Calculated properties

Calculations on rhombohedral HgPbK2Cl6 (R3) with DFT-PBEsol yield a mean electron mass of 0.46 electron masses.
Calculations on triclinic KCs3H4O4 (P1) with DFT-r2SCAN yield a mean electron mass of 0.40 electron masses.
Calculations on orthorhombic WSc2N4 (Fddd) with DFT-r2SCAN yield a mean electron mass of 0.40 electron masses.
With r²SCAN+SOC, we obtain for monoclinic Sn3As2P (C2/m) a mean electron mass of 0.09 electron masses.
Calculations on cubic VLi3Se4 (P-43m) with DFT-HSE06 yield a mean electron mass of 2.05 electron masses.
With DFT-r2SCAN, we obtain for Al6P3AsSb2 (P3m1) a mean electron mass of 0.36 electron masses.
With TM, we obtain for triclinic SnBi2Se5 (P1) a mean electron mass of 0.55 electron masses.
Calculations on Sc5Al2N7 (R-3m) with r²SCAN+rVV10 yield a mean electron mass of 0.32 electron masses.
With DFT-r2SCAN, we obtain for BaLi4As2 (R-3m) a mean electron mass of 0.44 electron masses.
Calculations on orthorhombic Cu2SiS3 (Imm2) with DFT-r2SCAN yield a mean electron mass of 0.40 electron masses.
Calculations on Pb4F4I3Br (I4mm) with rVV10 yield a mean electron mass of 0.41 electron masses.
With HLE16, we obtain for hexagonal LuFrSe2 (P63/mmc) a mean electron mass of 0.64 electron masses.
Calculations on orthorhombic Al3Ir3Zr2HfMg3 (Imm2) with vdW-DF3-opt1 (remark: doubtful) yield a mean electron mass of 1.16 electron masses.
Calculations on tetragonal Mg2SiSe4 (I-42m) with MS-PBEl yield a mean electron mass of 0.26 electron masses.
With optB86b-vdW, we obtain for rhombohedral Ge7Si3 (R3m) a mean electron mass of 0.21 electron masses.
With DFT-HSE06, we obtain for rhombohedral BiSr2I (R-3m) a mean electron mass of 0.19 electron masses.
Calculations on Au2TiF6 (P-31m) with DFT-PBEsol yield a mean electron mass of 0.77 electron masses.
Calculations on trigonal Zn4HgMg3Se8 (P3m1) with DFT-HSE06 yield a mean electron mass of 0.15 electron masses.
With DFT-PBEsol, we obtain for Mg2CdZnO4 (P3m1) a mean electron mass of 0.23 electron masses.
Calculations on monoclinic SnPb2MgSe4 (C2/m) with DFT (LDA) (remark: doubtful: the gap is so narrow that the bands may be inverted) yield a mean electron mass of 0.20 electron masses.
Calculations on Sn3S2I2 (C2/m) with DFT-r2SCAN (remark: doubtful) yield a mean electron mass of 0.36 electron masses.
Calculations on monoclinic Al2InScN4 (P2/m) with MS2 (remark: doubtful) yield a mean electron mass of 0.57 electron masses.
With r²SCAN+D3(BJ), we obtain for tetragonal MgSeO4 (magnesium selenate) (I-4) a mean electron mass of 0.66 electron masses.
With DFT-r2SCAN, we obtain for tetragonal Ge5SSe2Te2 (I4mm) a mean electron mass of 0.20 electron masses.